Simulation summary

formula & space group & case & method & remark & result \\
\hline
AbA BaB AbA BaB AbA stacking polytype of 5-layer WSe2 & - & stacking notation starts at the bottom, capitals mark anions & optB86b-vdW & not checked against measurements & ΔV (electrostatic potential averaged over atomic sites, layer 2 − layer 1, counted from the bottom) 8.8 mV; ΔV (electrostatic potential averaged over atomic sites, layer 3 − layer 2, counted from the bottom) 0.0 mV; ΔV (electrostatic potential averaged over atomic sites, layer 4 − layer 3, counted from the bottom) 0.0 mV; ΔV (electrostatic potential averaged over atomic sites, layer 5 − layer 4, counted from the bottom) -8.8 mV \\
β-silicon nitride & - & P incorporated on the N sublattice, net charge +2, on the nitrogen lattice site with 3 N–Si bonds of 1.73 Å & DFT (r2SCAN) & - & QTAIM charge of a single N atom 1.8 Å away from the defect centre -2.15 e; mean QTAIM charge q(Si) of 3 atoms 2.2 Å from the centre of the defect 2.98 e; mean QTAIM charge q(N) of 3 atoms 2.8 Å from the centre of the defect -2.30 e; mean QTAIM charge q(Si) of 3 atoms 3.0 Å from the centre of the defect 3.06 e; mean QTAIM charge q(N) of 3 atoms 3.0 Å from the centre of the defect -2.31 e; mean QTAIM charge q(N) of 3 atoms 3.2 Å from the centre of the defect -2.30 e \\
reaction WBr5* + H* → WBr4* + HBr* on Si-terminated tetragonal WSi2(112) & - & - & harmonic transition-state theory on optB88-vdW//rev-vdW-DF2 & the same calculation in rev-vdW-DF2 missed its lab check on barriers & log₁₀(k1/s⁻¹), forward step, per site with θ = 1 for each adsorbed reactant, T = 200 °C -6.0; log₁₀(k1/s⁻¹), forward step, per site with θ = 1 for each adsorbed reactant, T = 300 °C -2.6; log₁₀(k1/s⁻¹), forward step, per site with θ = 1 for each adsorbed reactant, T = 400 °C -0.1 \\
monoclinic β-Ga2O3 (C2/m) with 2.78% of the O atoms replaced by F (1.6×10²¹ cm⁻³) & - & dopants: neutral and periodic, site neighbors: 3 Ga (1 tetrahedral), lattice: undoped r2SCAN, site symmetry: m, SOC: off & HSE06 on r2SCAN geometries & not checked against measurements; another form is close in energy, and other methods may prefer it & electron Fermi energy referenced to the conduction band edge 1.414 eV \\
structure with 4 atomic layers of bcc niobium (110) sandwiched between fcc iridium (111) leads & - & layers given from bottom to top, coincidence supercell of 6:5:6 surface cells, strain ≤ 0.8%, close-packed directions rotated by 19° then 19° from one crystal to the next, both leads in the same orientation & PBEsol + Landauer transport & the same calculation in r2SCAN missed its lab check on sharp joins of pure metals; an idealized interface & areal resistance 1.41 fΩ m²; mean electron reflectance 73.0 %; Landauer conductance per unit area 0.5183 ×10¹⁵ S/m² \\
gaseous PHF⁺ & - & singlet, cation of: fluorohydridophosphorus & ωB97X-D3(BJ) & - & charge on the P atom from Hirshfeld population analysis (HPA) 0.89 e; charge on the H atom from Hirshfeld population analysis (HPA) 0.08 e; charge on the F atom from Hirshfeld population analysis (HPA) 0.03 e \\
bare W(110) surface & - & reaction Hf(NMe2)4 → C8H23HfN4* + H* (by C-H scission; Hf(NMe2)4 = tetrakis(dimethylamido)hafnium) at a full inhibitor layer of benzotriazole (bound by benzotriazole → C6H5N3*; 2.0 per nm²), slab cell with a surface area of 1.48 nm² & rev-vdW-DF2//r2SCAN+rVV10 & not checked against measurements & transition-state energy relative to the separated reactants -0.08 eV; Ea from the adsorbed state 0.86 eV; ΔETS = ETS(with inhibitor) − ETS(without inhibitor), best site on each surface 2.96 eV; final-state energy with products adsorbed, relative to reactants at infinite separation -0.47 eV \\
cubic scandium oxide & - & As incorporated on the O sublattice, under the most favourable growth conditions for the dopant, Δμ_As = 0 eV and Δμ_O = -4.31 eV relative to the elemental phases & r2SCAN with HSE06 band edges & an unsure finite-size correction; not checked against measurements & defect formation energy at the valence band maximum (q = +5) -7.58 eV; defect formation energy at the valence band maximum (q = +4) -6.01 eV \\
Sn at the Σ3 symmetric tilt boundary with (112) boundary plane and [1-10] tilt axis in fcc Rh & - & solute replacing Rh at 0.5 Å from the GB plane, coverage of 1 atom per 0.71 nm² & DFT (r2SCAN) & this method missed its lab check & segregation energy ΔE_seg from a bulk Rh substitutional site (negative if bound) -0.28 eV \\
gas-phase reaction Si(CH3)2(N(CH3)2)2 + Si(NH2)4 → Si(CH3)2(NH2)(N(CH3)2) + Si(NH2)3(N(CH3)2) & - & second reactant: a molecular model of an amino group; surface modeled: silicon nitride & PW6B95-D3(BJ)//ωB97X-D3(BJ) & not checked against measurements; one step's saddle wasn't found in DFT & H(TS) − ΣH(isolated starting reactants) at 298 K for step 1 of 2 on the singlet path 107.3 kJ/mol \\
zinc-blende GaSb & F-43m & interstitial F & r2SCAN+rVV10 with HSE06 band edges & an unsure finite-size correction; a lower state may be missing; spin-orbit coupling matters here, and is left out & ε(+1/-1) − Ev 0.13 eV; Ec − ε(+1/-1) 0.75 eV \\
reaction Mo((CH3)3CN)2(N(CH3)2)2* + H* → Mo((CH3)3CN)2(N(CH3)2)* + HN(CH3)2* on Mo(110) precovered with 9.1 H per nm² & - & lateral cell area: 1.75 nm² & RPBE//rev-vdW-DF2 & the barrier may be too low, as DFT didn't follow the whole path; DFT didn't follow the whole path & transition-state energy relative to the separately adsorbed reactants 1.27 eV \\
zinc-blende GaP & F-43m & O on P's site next to Zn on Ga's site, net spin 0 μB at charge 0 and 1 μB at charge -1 & DD-r2SCAN & one charge is never the lowest (negative U); one vibration describes it poorly; such values missed their lab check & Huang–Rhys factor S for relaxation in charge state 0 from the geometry of charge state -1 34; effective vibrational quantum ħΩ at charge 0 along the generalized coordinate Q between charge states 0 and -1 22 meV; Huang–Rhys factor S for relaxation in charge state -1 from the geometry of charge state 0 8.9; effective vibrational quantum ħΩ at charge -1 along the generalized coordinate Q between charge states 0 and -1 17 meV; emission bandwidth at 0 K for hole capture by a center of charge -1 0.14 eV \\
elementary step cyclo[C(CHCH3)CCCHCH]_ads → cyclo[C(CHCH2)CCCHCH]_ads + H_ads at the Si-terminated NiSi2(111) surface & - & - & harmonic transition-state theory on r2SCAN+rVV10//rev-vdW-DF2 & the same calculation in rev-vdW-DF2 missed its lab check on barriers & log10 of the forward rate coefficient in s⁻¹ at 200 °C 2.3; log10 of the forward rate coefficient in s⁻¹ at 300 °C 4.3; log10 of the forward rate coefficient in s⁻¹ at 400 °C 5.7; log10 of the reverse rate coefficient in s⁻¹ per surface site at 300 °C, for unit coverages of the reacting species 5.1 \\
amorphous WO3 with 4.1 OH/nm² (model of the native oxide on W) & - & bis(cyclopentadienyl)dihydridomolybdenum adsorbed, slab cell with a surface area of 1.46 nm² & HSE06-D3(BJ)//r2SCAN+rVV10 & not checked against measurements; one patch of a glass that a learned potential made & E_ads of the molecule (negative = bound) -1.37 eV \\
otherwise H-covered Si(001)-2×1 & - & reaction SiH4(g) → SiH3* + H* (dissociative adsorption) at neighbouring atoms of two dimers in one row (bare Si and bare Si), 2.36 nm² cell & r2SCAN+rVV10 & the saddle may be that of another motion & d(Si–Si) at the TS (bond formed) 3.40 Å; R(H-Si) in the transition-state geometry, new bond 1.88 Å; d(Si–H) at the TS (bond cleaved) 1.58 Å; lower bound on the size of the imaginary frequency along the reaction coordinate at the TS 45 cm⁻¹ \\